First-principles data

Task: estimate the r²SCAN result for Rb₂CuRhF₆ (space group Fm3̄m).
Answer: nearest neighbours (Rh–F) 2.04 Å, nearest neighbours (Cu–F) 2.11 Å and nearest neighbours (Rb–F) 2.94 Å

Task: estimate the r²SCAN result for BaNi₂Rh (space group R3̄m).
Answer: nearest neighbours (Ni–Rh) 2.44 Å and nearest neighbours (Ba–Ni) 2.93 Å

Task: estimate the r²SCAN result for Fe2RuSi (space group F-43m).
Answer: nearest neighbours (Fe–Fe) 2.50 Å, nearest neighbours (Fe–Ru) 2.50 Å and nearest neighbours (Fe–Si) 2.50 Å

Task: estimate the r²SCAN result for Ca₂Ir₄GeAs₃ (space group P4̄m2).
Answer: nearest neighbours (Ir–As) 2.41 Å, nearest neighbours (Ir–Ge) 2.46 Å and nearest neighbours (Ca–As) 3.20 Å

Task: estimate the r²SCAN result for SrFe₂Al₉ (space group P6/mmm).
Answer: nearest neighbours (Fe–Al) 2.30 Å and nearest neighbours (Sr–Al) 3.54 Å

Task: estimate the r²SCAN result for NaHoP₂O₇ (space group P2₁/c).
Answer: nearest neighbours (P–O) 1.50 Å, nearest neighbours (Ho–O) 2.17 Å and nearest neighbours (Na–O) 2.41 Å

Task: estimate the r2SCAN+U result for Cs₃VOF₅ (space group I4mm).
Answer: nearest neighbours (V–O) 1.65 Å, nearest neighbours (V–F) 1.94 Å and nearest neighbours (Cs–F) 2.77 Å

Q: What does r²SCAN give for SrCu4As2 (space group R-3m)?
A: The nearest neighbours (Cu–As) is 2.43 Å and the nearest neighbours (Sr–As) is 3.14 Å.

Task: estimate the r2SCAN+rVV10 result for Rb5BrCl4 (space group C2/m).
Answer: nearest neighbours (Rb–Cl) 3.26 Å and nearest neighbours (Rb–Br) 3.37 Å

Q: What does r²SCAN give for PdPtZn (space group I4mm)?
A: The nearest neighbours (Pd–Zn) is 2.61 Å and the nearest neighbours (Pt–Zn) is 2.62 Å.

Q: What does r²SCAN give for SrPt₄As₆ (space group C2/c)?
A: The nearest neighbours (As–As) is 2.42 Å, the nearest neighbours (Pt–As) is 2.45 Å and the nearest neighbours (Sr–Pt) is 2.95 Å.

Task: estimate the r2SCAN+rVV10 result for CsLiCeSe₃ (space group P2₁/m).
Answer: nearest neighbours (Li–Se) 2.54 Å, nearest neighbours (Ce–Se) 2.76 Å and nearest neighbours (Cs–Se) 3.66 Å

Task: estimate the r²SCAN result for Ti2Pd9Te (space group P4/mmm).
Answer: nearest neighbours (Ti–Pd) 2.69 Å, nearest neighbours (Pd–Pd) 2.73 Å and nearest neighbours (Pd–Te) 2.78 Å

Task: estimate the r²SCAN result for Rh₂PtInB (space group P4/mmm).
Answer: nearest neighbours (Pt–B) 2.07 Å, nearest neighbours (Rh–B) 2.07 Å and nearest neighbours (Pt–In) 2.93 Å

Task: estimate the r2SCAN+rVV10 result for La5BiTe4 (space group I4/mmm).
Answer: nearest neighbours (La–Te) 3.23 Å and nearest neighbours (La–Bi) 3.25 Å

Task: estimate the r2SCAN+rVV10 result for Cs₈Sb₂Se (space group Immm).
Answer: nearest neighbours (Cs–Se) 3.54 Å, nearest neighbours (Cs–Cs) 3.80 Å and nearest neighbours (Cs–Sb) 3.86 Å

Task: estimate the r²SCAN result for Mg₄Zr₃ (space group I4/mmm).
Answer: nearest neighbours (Mg–Mg) 3.13 Å, nearest neighbours (Mg–Zr) 3.16 Å and nearest neighbours (Zr–Zr) 3.16 Å

Q: What does r²SCAN give for Sr2Pd3ZnAl4 (space group P-4m2)?
A: The nearest neighbours (Pd–Al) is 2.56 Å, the nearest neighbours (Zn–Al) is 2.56 Å and the nearest neighbours (Sr–Pd) is 3.36 Å.

Task: estimate the r²SCAN result for KNa2NiO2 (space group P21/c).
Answer: nearest neighbours (Ni–O) 1.76 Å, nearest neighbours (Na–O) 2.35 Å and nearest neighbours (K–O) 2.75 Å

Q: What does r²SCAN give for Na₂UW₂O₁₀ (space group P1̄)?
A: The nearest neighbours (W–O) is 1.74 Å, the nearest neighbours (U–O) is 1.84 Å and the nearest neighbours (Na–O) is 2.34 Å.

Q: What does r2SCAN+rVV10 give for Na₂TlNpBr₆ (space group R3)?
A: The nearest neighbours (Na–Br) is 2.89 Å, the nearest neighbours (Np–Br) is 2.90 Å and the nearest neighbours (Tl–Br) is 3.21 Å.

Q: What does r²SCAN give for NpOs₂Si₂ (space group I4/mmm)?
A: The nearest neighbours (Os–Si) is 2.39 Å and the nearest neighbours (Np–Os) is 3.20 Å.

Q: What does r²SCAN give for MgIr₆Ga₅ (space group Cmmm)?
A: The nearest neighbours (Ir–Ga) is 2.58 Å and the nearest neighbours (Mg–Ir) is 2.65 Å.

Q: What does r2SCAN+rVV10 give for ZnGe₂Br₆ (space group C2/c)?
A: The nearest neighbours (Zn–Br) is 2.41 Å and the nearest neighbours (Ge–Br) is 2.51 Å.